{"compound": "GaSb", "space_group": "F-43m", "system": "Ar migration by the interstitial mechanism, zinc-blende, charge 0", "method": "r²SCAN", "ΔEm for 3D migration [eV]": 1.27}
{"compound": "β-Ga2O3", "system": "interstitial Br diffusion, -1 charge state", "method": "r²SCAN", "remark": "In r2SCAN a form with the displaced host atom further from the guest, or the host further rearranged, lies up to 0.2 eV below the lowest compact form; this method missed its lab check", "migration energy along the [0 1 0] direction [eV]": 0.75}
{"compound": "GaN", "system": "interstitial H diffusion, +1 charge state", "method": "HSE06", "remark": "this method missed its lab check", "diffusion barrier in the (0 0 1) plane [eV]": 1.06}
{"compound": "ordered crystalline InGaZnO4", "system": "interstitial Mn diffusion, +2 charge state, unpaired electrons: 5", "method": "r²SCAN", "remark": "In r2SCAN a form with the displaced host atom further from the guest, or the host further rearranged, lies up to 0.4 eV below the lowest compact form", "migration energy along [0 1 0] [eV]": 0.65, "upper bound on the migration barrier in the (0 0 1) plane [eV]": 1.03}
{"compound": "InGaAs2", "space_group": "P-4m2", "system": "Ru migration by the interstitial mechanism, ordered zinc-blende, charge +1, unpaired electrons: 1", "method": "r²SCAN", "remark": "The search reached its limit of time before it had tried every likely hop, so a lower path is likelier than usual", "migration energy in the (0 0 1) plane [eV]": 0.48}
{"compound": "3C-SiC", "system": "interstitial Ge diffusion, neutral", "method": "r²SCAN", "remark": "this method missed its lab check", "ΔEm for three-dimensional migration [eV]": 1.79}
{"compound": "HfO2", "system": "In migration by the vacancy mechanism, polar orthorhombic, on Hf's site, paired with a vacancy of Hf, charge -5", "method": "RPA+ on r2SCAN's orbitals", "remark": "The guest and the vacancy have formal charges of one sign, so they may repel, and be kept together only by the definition; The r2SCAN search in 96 sites also met a path whose top is at only about 2.2 eV; this method missed its lab check", "diffusion barrier in the (0 1 0) plane [eV]": 2.84}
{"compound": "CF-type CaAl2O4", "system": "Ca vacancy (V_Ca) diffusion, ion charge: 2, path: the easiest", "method": "r2SCAN on a learned potential's paths", "Em [eV]": 1.14}
{"compound": "bixbyite Sc2O3", "system": "vacancy-assisted diffusion of substitutional C on O sites, neutral", "method": "HSE06", "ΔEm for 3D migration [eV]": 2.45, "highest transition state energy for dopant hopping [eV]": 2.35}
{"compound": "anatase TiO2", "system": "interstitial Mg diffusion, +2 charge state", "method": "HSE06", "ΔEm for 3D migration [eV]": 0.63}
{"compound": "InP", "system": "interstitial As diffusion, +1 charge state", "method": "r²SCAN", "remark": "The lowest form's or the saddle's largest moves, in the smaller cell and then in HSE06, add up to over 0.8 Å, so HSE06's value is less sure", "ΔEm for three-dimensional migration [eV]": 0.69}
{"compound": "zircon-type HfSiO4", "system": "interstitial Al diffusion, +1 charge state", "method": "r²SCAN", "ΔEm for 3D migration [eV]": 1.76}
{"compound": "rhombohedral YOF", "system": "interstitial Na diffusion, +1 charge state", "method": "HSE06", "migration energy in the (0 0 1) plane [eV]": 3.29}
{"compound": "bixbyite In2O3", "system": "interstitial S diffusion, +2 charge state", "method": "HSE06", "ΔEm for 3D migration [eV]": 1.53}
{"compound": "CsCl-type CsI", "system": "Cs vacancy (V_Cs) diffusion, -1 charge state", "method": "RPA+ on r2SCAN's orbitals", "remark": "not checked against measurements", "energy barrier of the shortest elementary jump (4.62 Å) [eV]": 0.39}
{"compound": "ZnO", "system": "interstitial N diffusion, +1 charge state, unpaired electrons: 2", "method": "HSE06", "remark": "this method missed its lab check", "ΔEm for three-dimensional migration [eV]": 3.21}